amorphous-phase InGaZnO₄, Zn atom (bonded to 5 O; 2.76 Å from the defect) at interstitial H (charge -1; as H on metal; nearest metals Zn at 1.7 Å, In at 1.8 Å, Zn at 2.8 Å, In at 2.8 Å and Ga at 2.9 Å) by r2SCAN meta-GGA (remark: not checked against measurements; a learned potential made the glass; usually not the lowest form at this charge; without the cell's charged background, about 0.2 eV higher per unit of positive charge; with the core hole its sign may differ) -> ΔEB(Zn 1s, initial state) with respect to the pristine-film Zn average -0.24 eV, Zn 1s binding energy shift without final-state effects, relative to the same atom in the absence of the defect -0.11 eV
a-In–Ga–Zn–O with cation ratio In:Ga:Zn = 1:3:6, Zn atom (bonded to 4 O; 3.85 Å from the defect) at an O vacancy holding two H (charge 0; as two H on metals; the missing O was bonded to 1 In, 1 Ga and 1 Zn; nearest metals Ga at 2.2 Å, Zn at 2.2 Å, In at 2.3 Å, Zn at 3.3 Å and Zn at 3.5 Å) by r2SCAN meta-GGA (remark: not checked against measurements; a learned potential made the glass; with the core hole its sign may differ) -> ΔEB(Zn 1s, initial state) with respect to the pristine-film Zn average -0.08 eV, Zn 1s binding energy shift without final-state effects, relative to the same atom in the absence of the defect -0.11 eV
amorphous indium-zinc oxide (1:3 In:Zn), Zn atom (bonded to 4 O; 3.88 Å from the defect) at an O vacancy holding one H (charge -1; as H on metal; the missing O was bonded to 4 Zn; nearest metals Zn at 1.3 Å, Zn at 1.7 Å, Zn at 1.7 Å, Zn at 2.8 Å and In at 3.3 Å) by r2SCAN meta-GGA (remark: not checked against measurements; a learned potential made the glass; it may ionize in a larger cell; metals trap two of the electrons, and in HSE06 such forms are almost never as stable as charge +1; includes a lasting rearrangement of the glass; without the cell's charged background, about 0.2 eV higher per unit of positive charge; with the core hole its sign may differ) -> ΔEB(Zn 1s, initial state) with respect to the pristine-film Zn average 0.21 eV, Zn 1s binding energy shift without final-state effects, relative to the same atom in the absence of the defect -0.12 eV
a-In–Ga–Zn–O with cation ratio In:Ga:Zn = 1:1:4, Zn atom (bonded to 5 O; to 4 O without the defect; 3.64 Å from the defect) at an O vacancy (charge +2; the missing O was bonded to 1 In and 3 Zn; nearest metals In at 1.6 Å, Zn at 2.5 Å, Zn at 2.5 Å, Zn at 2.7 Å and Ga at 3.0 Å) by r2SCAN meta-GGA (remark: not checked against measurements; a learned potential made the glass; without the cell's charged background, about 0.2 eV higher per unit of positive charge; with the core hole its sign may differ) -> ΔEB(Zn 1s, initial state) with respect to the pristine-film Zn average 0.46 eV, Zn 1s binding energy shift without final-state effects, relative to the same atom in the absence of the defect 0.07 eV